We ran r²SCAN+U on MnSnO4 in I-4m2 (at 600 K) and found that its median mean free path of heat carriers is 16 nm, its median vg of heat-carrying phonons is 3.3 km/s and its median lifetime of the phonons responsible for heat conduction is 3.9 ps.
When Na2BeGeO4 in P21/c (at 300 K) is calculated with r2SCAN meta-GGA, the median mean free path of heat carriers is 25 nm, the median vg of heat-carrying phonons is 3.4 km/s and the median lifetime of the phonons responsible for heat conduction is 6.0 ps.
When Zr3Pd4Bi4 in I-42m, tetragonal (calculated at 300 K) is calculated with r2SCAN meta-GGA, the median mean free path of heat carriers is 140 nm, the median vg of heat-carrying phonons is 1.9 km/s and the median lifetime of the phonons responsible for heat conduction is 58 ps.
When AgCuIn2Se4 in I-42m (at 300 K) is calculated with r²SCAN+rVV10, the median mean free path of heat carriers is 35 nm, the median vg of heat-carrying phonons is 1.6 km/s and the median lifetime of the phonons responsible for heat conduction is 20 ps.
When InRhF6 in C2/m, monoclinic (calculated at 300 K) is calculated with r²SCAN+rVV10, the median mean free path of heat carriers is 5.0 nm, the median vg of heat-carrying phonons is 3.0 km/s and the median lifetime of the phonons responsible for heat conduction is 1.5 ps.
We ran r2SCAN meta-GGA on La4NS3Cl3 in P63mc, hexagonal (calculated at 300 K) and found that its median mean free path of heat carriers is 19 nm, its median vg of heat-carrying phonons is 1.9 km/s and its median lifetime of the phonons responsible for heat conduction is 8.2 ps.
When LiAlSi in F-43m, cubic (calculated at 600 K) is calculated with r2SCAN meta-GGA, the median mean free path of heat carriers is 15 nm, the median vg of heat-carrying phonons is 4.6 km/s and the median lifetime of the phonons responsible for heat conduction is 2.7 ps.
We ran r²SCAN+U on iron(II) sulfite (FeSO3) in R-3, rhombohedral (calculated at 300 K) and found that its median mean free path of heat carriers is 21 nm, its median vg of heat-carrying phonons is 2.9 km/s and its median lifetime of the phonons responsible for heat conduction is 5.8 ps.
We ran r2SCAN meta-GGA on CuAuGa2O4 in P-6m2, hexagonal (calculated at 600 K) and found that its median mean free path of heat carriers is 32 nm, its median vg of heat-carrying phonons is 2.9 km/s and its median lifetime of the phonons responsible for heat conduction is 12 ps.
We ran r²SCAN+U on MgFeCrO4 in P4122, tetragonal (calculated at 600 K) and found that its median mean free path of heat carriers is 75 nm, its median vg of heat-carrying phonons is 4.4 km/s and its median lifetime of the phonons responsible for heat conduction is 15 ps.
When YInSe3 in R3m (at 300 K) is calculated with r²SCAN+rVV10, the median mean free path of heat carriers is 49 nm, the median vg of heat-carrying phonons is 1.7 km/s and the median lifetime of the phonons responsible for heat conduction is 24 ps.
We ran r²SCAN+rVV10 on AlIrBr6 in C2, monoclinic (calculated at 600 K) and found that its median mean free path of heat carriers is 21 nm, its median vg of heat-carrying phonons is 1.8 km/s and its median lifetime of the phonons responsible for heat conduction is 10 ps.
When CsKYb2P2 in P4mm, tetragonal (calculated at 300 K) is calculated with r²SCAN+rVV10, the median mean free path of heat carriers is 11 nm, the median vg of heat-carrying phonons is 1.5 km/s and the median lifetime of the phonons responsible for heat conduction is 7.2 ps.
We ran r²SCAN+U on Ni2HfSnO6 in R3, rhombohedral (calculated at 300 K) and found that its median mean free path of heat carriers is 140 nm, its median vg of heat-carrying phonons is 3.2 km/s and its median lifetime of the phonons responsible for heat conduction is 29 ps.
We ran r²SCAN+rVV10 on chromium thiophosphate (CrPS4) in C2/m, monoclinic (calculated at 600 K) and found that its median mean free path of heat carriers is 37 nm, its median vg of heat-carrying phonons is 3.0 km/s and its median lifetime of the phonons responsible for heat conduction is 12 ps.
When hexagonal Mn3Ga (calculated at 600 K) is calculated with r2SCAN meta-GGA, the median mean free path of heat carriers is 5.5 nm, the median vg of heat-carrying phonons is 2.0 km/s and the median lifetime of the phonons responsible for heat conduction is 3.0 ps.